Calculated properties

acetic acid adsorbed on β-Si3N4(0001) with 6.0 OH and 6.0 NH per nm², intact molecule, surface coverage 0.67 nm^-2 / RPA+rSE@PBEsol//r2SCAN+rVV10 (remark: not checked against measurements; the surface is metastable, as it has a lower form) / adsorbate binding energy Eb (more negative = stronger binding): -0.77 eV
rutile modification of TiO2, monodomain I-4 phase in a (001) film, in-plane lattice taken 50% of the way from unstrained to that of SnO2, ideal rutile axes a ≤ b, fixed cell at 0 K / r2SCAN+rVV10 with PBEsol's Born charges and ε∞ (remark: this method missed its lab check; its symmetry isn't settled; undoped rutile TiO2 comes out much too soft) / secant permittivity along the film normal between ±1 MV/cm: 411 / induced polarization along the film normal at E = 1 MV/cm: 36.28 μC/cm2 / energy density ∫E dP on charging to 1 MV/cm along the surface normal: 19.90 J/cm³
Ta3N5 (Cmcm), Si on N's site, on the 8f site with 4 Ta neighbours at a mean 2.12 Å, with the pure elements as reservoirs / r2SCAN with HSE06 band edges (remark: a lower state may be missing; an unsure finite-size correction; not checked against measurements) / E_form (EF at midgap): -0.40 eV / defect charge state q (EF at midgap): 7 e
hexagonal BN, Vac_N–H_i pair, defect charge 0, Cs point symmetry, lattice constants taken from experiment / RPBE / hydrogen–boron bond distance in the defect center: 1.185 Å
the reactant complex of the gas-phase reaction Mo(MeCp)(CO)(NO) + cyclo[NHSiH2NHSiH2] → MoH(cyclo[NSiH2NHSiH2])(MeCp)(CO)(NO), singlet; second reactant: a molecular model of a silazane ring of two Si; surface modeled: silicon nitride / ωB97X-D3(BJ) / total Hirshfeld charge of the reactant 1 fragment: 0.15 e
Ge(100)-(2×1):H with one H per dimer Ge, ordered monolayer of the alkene C4H8 (Ge-H* + R-CH=CH2 → Ge-CH2CH2R*, R = ethyl), 3.13 molecules/nm², 1 per cell / BEEF-vdW on rev-vdW-DF2 geometries (remark: not checked against measurements) / reaction energy per molecule relative to the uncoated surface and gas-phase molecules (negative = favorable): -1.24 eV
silver cluster (n = 6) on a bare TiN(111) substrate with an titanium-terminated surface, most stable three-dimensional or standing geometry / PBEsol (remark: the slab's magnetism may be an artefact) / minimum Ag–Ag distance within the cluster: 2.75 Å / nearest-neighbour distance to surface Ti: 2.65 Å / Q_Bader of the cluster: -2.75 e / net spin magnetisation of the cluster by Hirshfeld partitioning: 0.0 μB / adhesion energy relative to the free cluster frozen in its supported geometry (positive = bound): 10.94 eV
oxygen vacancy near the a-HfO2/a-InGa3Zn2O8 interface, mixed Ga/Hf/Zn coordination (1/1/1), 0.7 Å inside a-InGa3Zn2O8 from interface 2 / TASK (remark: one site in one model; one charge is only metastable; the glass itself may hold the carrier; not converged with the cell's size; a lower structure may be missing; the same calculation in HSE06 missed its lab check) / thermodynamic charge-state transition energy (+2/+1) measured from the valence band top of amorphous InGa3Zn2O8: 3.66 eV / thermodynamic charge-state transition energy (+2/0) measured from the valence band top of amorphous InGa3Zn2O8: 2.87 eV
4H-SiC, C_Si–Cl_C pair, 4H polytype, charge +3, Cs symmetry, atom: the defect's C, with 3 C as neighbours / r²SCAN / Einstein wavenumber ν̃_E in the stiffest direction with the remaining atoms held fixed: 827 cm⁻¹ / middle principal Einstein frequency of the atom with the rest of the lattice held fixed: 811 cm⁻¹ / single-atom vibrational frequency in the softest direction with all other atoms frozen: 698 cm⁻¹
amorphous SiO2 with 4.1 OH per nm², HfCl4 adsorbed on a full inhibitor layer of pivalic acid (bound by tBuCOOH + OH* → C5H9O2* + H2O; 2.8 per nm²), less one molecule per cell,, 1.45 nm² cell, gas at 10 Pa / transition-state theory on rev-vdW-DF2//r2SCAN+rVV10 (remark: not checked against measurements; one patch of a glass that a learned potential made; the slab has a lower form; with estimated vibrations) / log10 of the fractional coverage of physisorbed or chemisorbed intact molecules in equilibrium with the gas at 250 °C, not counting reactions: -4.1
CuAu-type In0.5Ga0.5As, Vac_Ga center, total magnetic moment 0 μB for q = -1 and 1 μB for q = -2 / DD-r2SCAN (remark: the spin is unsure; may be a broken-symmetry spin state; such values missed their lab check) / reorganization energy in charge state -1, from the optimized geometry of charge state -2: 0.10 eV / Huang–Rhys factor S for relaxation in charge state -1 from the geometry of charge state -2: 11 / effective vibrational quantum ħΩ at charge -1 along the generalized coordinate Q between charge states -1 and -2: 8 meV / reorganization energy in charge state -2, from the optimized geometry of charge state -1: 0.22 eV / Huang–Rhys factor S for relaxation in charge state -2 from the geometry of charge state -1: 23 / effective vibrational quantum ħΩ at charge -2 along the generalized coordinate Q between charge states -1 and -2: 9 meV
isolated neutral C–Ba diatomic system, lowest state identified, atoms colliding head-on, vs. initial relative kinetic energy / scalar-relativistic ωB97M-V (remark: not checked against measurements) / internuclear separation at closest approach for E = 1000 eV: 0.4401 Å / internuclear separation at closest approach for E = 3000 eV: 0.2794 Å
LiIrIn2 (Fm-3m) / r²SCAN (remark: not checked against measurements) / Drude plasma frequency squared, (ħω_p,D)²: 49.8 eV²
Al (Fm-3m), interstitial O atom at a coherent twin interface on the (111) plane / r2SCAN (VASP) (remark: not checked against measurements) / defect–fault interaction energy at the energetically preferred fault site, negative if attractive: -0.012 eV
Ta-doped (11-23)[1-100] symmetric tilt GB in hcp Ru, substitutional at a Ru site 1.2 Å from the GB plane, one solute per 0.83 nm² / r²SCAN (remark: this method missed its lab check) / E_seg relative to a substitutional site in bulk Ru (negative if bound): -0.34 eV
Cu(111) (clean surface), p-toluidine adsorbed, 0.88 nm² supercell / transition-state theory on r2SCAN+rVV10 / kB T² d ln k_des/dT for molecular desorption at 250 °C: 1.22 eV / log10(ν_des / s⁻¹) for desorption of the intact molecule at 250 °C: 17.8 / base-10 logarithm of the rate constant for desorption of the intact molecule in s⁻¹ at 150 °C: 3.2 / base-10 logarithm of the rate constant for desorption of the intact molecule in s⁻¹ at 250 °C: 6.0 / base-10 logarithm of the rate constant for desorption of the intact molecule in s⁻¹ at 350 °C: 7.9 / base-10 logarithm of the rate constant for desorption of the intact molecule in s⁻¹ at 450 °C: 9.3
the reaction Al(C2H5)(acac)* → Al(C2H5)* + acac* on Al-terminated RuAl(100), acac: acetylacetonate / RPBE//rev-vdW-DF2 (remark: only an estimate, as no saddle converged; the top lies below the separated reactants or products) / activation barrier relative to the adsorbed reactant: 1.56 eV
low-density a-InGaZnO4 (ρ = 5.53 g/cm³), O atom (bonded to 3 In and 1 Zn; 3.12 Å from the defect) at interstitial H (charge -1; as a hydroxyl; nearest metals In at 2.5 Å, Ga at 2.6 Å, In at 2.8 Å, In at 2.8 Å and Zn at 2.9 Å) / LAK on r2SCAN geometries (remark: such values missed their lab check; a learned potential made the glass; it may ionize in a larger cell; metals trap two of the electrons, and in HSE06 such forms are almost never as stable as charge +1) / oxygen-17 quadrupolar coupling C_Q: 2.46 MHz
wurtzite AlN with Gd on 4.17% of the cation sites, stress-free, one quasi-random Al46Gd2N48 cell, uniform polarization reversal through the layered hexagonal structure / LDA (remark: not checked against measurements) / transition-state energy for polarization switching, relative to the initial polar state: 197.4 meV per formula unit / ΔE(reversed − initial), same dopant site occupancy: 0.0 meV per formula unit
the gas-phase ion-pair formation e⁻ + Mo(NtBu)Br2 → Mo(NtBu)Br⁺ + Br⁻ + e⁻ / r2SCAN-D4//ωB97X-D3(BJ) (remark: not checked against measurements) / thermochemical reaction threshold ΔE(0 K): 7.59 eV
polar orthorhombic (Pca21) HfO2 with Nd on 6.25% of the cation sites and compensating vacancies on 1.56% of the O sites, (111) film at -2% biaxial strain, one quasi-random Hf30Nd2O63 cell / r2SCAN+rVV10 / Z*(Nd), mean: 4.17 e / Z*(Hf), mean: 5.17 e / Z*(O), mean: -2.60 e
the aqueous cleavage of the Si-C bond of Si(OH)3-CH2OH (a cluster model of a low-k film, as made or after a plasma) by HF, 3 further explicit waters, etchant at 1 mol/L, associative path / ωB97M-V/SMD//B3LYP-D4 (remark: this method missed its lab check; the change with temperature is unreliable) / ΔG‡(80 °C, largest rise from reactants or any earlier minimum): 163.5 kJ mol⁻¹ / log10 of the pseudo-first-order Eyring rate constant per bond in s⁻¹ at 80 °C and 1 mol/L etchant: -11.3
Al substituting for Ni at the Σ7 (321)[-111] symmetric tilt grain boundary in CsCl-type NiAl, 1.09 solute atoms per nm² / r²SCAN (remark: not checked against measurements) / segregation energy at the most favorable site relative to the corresponding bulk NiAl site, negative if segregating: -0.89 eV
gas-phase electron-impact dissociative ionization NiFCl + e⁻ → Cl⁺ + NiF + 2e⁻ / ωB97M-V//ωB97X-D3(BJ) (remark: not checked against measurements) / thermochemical reaction threshold ΔE(0 K): 17.12 eV